First-principles data

* MgBi2O6 (space group P42/mnm): DFT (LDA) (remark: doubtful: the k-points may have missed a band edge, or a crossing of bands) theoretical occupied-unoccupied gap 0.075 eV
* wurtzite InSb (space group P63mc), Pd substituting for In, 5.56% Pd: vdW-DF2 theoretical occupied-unoccupied gap 0.000 eV
* Sc6WSb2 (space group P31m, no. 157), Sb_Sc× (12-fold site), calculated in a cell of 27 atoms: r2SCAN+D3(BJ)-ATM theoretical occupied-unoccupied gap 0.000 eV
* silicon ditelluride (space group C2/c, no. 15), In_Si, 1 of 12 replaced: DFT (LDA) theoretical occupied-unoccupied gap 0.000 eV
* TiSnSe4 (space group P-3m1), Sb substituting for Sn, 1 in 6: r2SCAN+D3(BJ) theoretical occupied-unoccupied gap 0.000 eV
* CaNi4O8 (space group R-3m, no. 166), B_O (site 1 of 2), 1 of 16 replaced: r2SCAN+rVV10 theoretical occupied-unoccupied gap 0.000 eV
* Ga2Al2As3Sb (space group Cm, no. 8): DFT (PBEsol) theoretical occupied-unoccupied gap 0.063 eV
* Ti2HgBr4 (space group C2/m), neutral Br vacancy (site 2 of 2), 28-atom cell: AM05 theoretical occupied-unoccupied gap 0.049 eV
* PrTeCl (space group P4/nmm, no. 129): DFT (PBEsol) theoretical occupied-unoccupied gap 0.000 eV
* K2CuVS4 (space group Fddd, no. 70), P_S, 1 of 16 replaced: r2SCAN+rVV10 theoretical occupied-unoccupied gap 0.489 eV
* barium tungstate (space group C2/c, no. 15), Si_O, 1 of 16 replaced: DD-RSH-CAM theoretical occupied-unoccupied gap 3.321 eV
* Ga7P3As2Sb2 (space group Cm, no. 8), Vac_P× (site 3 of 3), calculated in a cell of 42 atoms: hybrid DFT (HSE06) theoretical occupied-unoccupied gap 0.000 eV
* CdIn2S2Se2 (space group C2, no. 5), Pb_In (site 1 of 2), 1 of 10 replaced: HISS theoretical occupied-unoccupied gap 0.814 eV, net μ_spin per cell 1 μ_B, largest single-site spin moment (m_max) 0.191 μ_B
* In4Ga3P2As5 (space group R3m), neutral As vacancy (site 4 of 5), 42-atom cell: hybrid DFT (HSE06) (remark: doubtful: the moment doesn't fit the electron count, so bands are partly filled on this k-mesh) theoretical occupied-unoccupied gap 0.000 eV, net μ_spin per cell 0.500 μ_B, largest single-site spin moment (m_max) 0.068 μ_B
* CaMo2O4 (space group Imma, no. 74), vanadium dopant on a Mo site, 1 of 8 replaced: rev-vdW-DF2 (remark: doubtful: the moment doesn't fit the electron count, so bands are partly filled on this k-mesh) theoretical occupied-unoccupied gap 0.000 eV
* BaCu6SeTe6 (space group P2, no. 3), Bi_Te (site 2 of 4), 8.33% Bi doping: r2SCAN+D3(BJ) theoretical occupied-unoccupied gap 0.000 eV
* tantalum pentoxide (space group Pmmn, no. 59), Rh_Ta, 25% Rh doping: hybrid DFT (HSE06) theoretical occupied-unoccupied gap 0.000 eV
* hexagonal GST-147 (space group P-3m1, no. 164), Cu_Sb (site 1 of 2), 25% Cu doping: hybrid DFT (HSE06) theoretical occupied-unoccupied gap 0.000 eV
* MgSiO3 post-perovskite (space group Cmcm), Ni substituting for Si, 1 in 6: DD-RSH-CAM theoretical occupied-unoccupied gap 4.830 eV
* InGa4AlSb6 (space group Pm, no. 6), Ga_Sb× (site 5 of 6), calculated in a cell of 24 atoms: vdW-DF theoretical occupied-unoccupied gap 0.000 eV
* B1 yttrium nitride, Lu_Y, 1 of 16 replaced: WC theoretical occupied-unoccupied gap 0.114 eV
* Ga6PSb5 (space group P3m1, no. 156), Se_Sb (site 4 of 5), 1 of 15 replaced: hybrid DFT (HSE06) theoretical occupied-unoccupied gap 0.000 eV
* Sn5Ge3Si4 (space group P3m1), neutral Ge-on-Si antisite (site 1 of 4), 36-atom cell: hybrid DFT (HSE06) theoretical occupied-unoccupied gap 0.067 eV
* GaAl2AsSb2 (space group P3m1), Sn substituting for Al (site 1 of 4), 1 in 16: DFT (LDA) (remark: doubtful: the moment doesn't fit the electron count, so bands are partly filled on this k-mesh) theoretical occupied-unoccupied gap 0.000 eV
* Ge15Si (space group Cm), neutral Si vacancy, 64-atom cell: hybrid DFT (HSE06) theoretical occupied-unoccupied gap 0.000 eV
* ZnIn2TiO6 (space group R3, no. 146), N_O (3-fold site), 1 of 24 replaced: hybrid DFT (HSE06) theoretical occupied-unoccupied gap 2.346 eV, net μ_spin per cell 1 μ_B, largest single-site spin moment (m_max) 0.682 μ_B
* K2Li2ThS4 (space group C2/m, no. 12), Ca_K, 1 of 8 replaced: DD-RSH-CAM theoretical occupied-unoccupied gap 0.000 eV
* Ti4AlN3 (space group P63/mmc, no. 194), W_Al, 12.5% W doping: DFT (r2SCAN) theoretical occupied-unoccupied gap 0.000 eV
* Al6N2P3As (space group Cm), O substituting for N (site 1 of 2), 1 in 6: HISS theoretical occupied-unoccupied gap 0.872 eV, net μ_spin per cell 1 μ_B, largest single-site spin moment (m_max) 0.106 μ_B
* K2Pb2O3 (space group I213, no. 199), Vac_K×, calculated in a cell of 28 atoms: B1WC theoretical occupied-unoccupied gap 0.000 eV
* Mg3ZnO4 (space group C2/c), Cu substituting for Zn, 1 in 4: PBEsol+U+D3(BJ) theoretical occupied-unoccupied gap 1.550 eV
* InGa4P5 (space group R3m, no. 160), Vac_P× (site 5 of 5), calculated in a cell of 30 atoms: DFT (r2SCAN) theoretical occupied-unoccupied gap 0.000 eV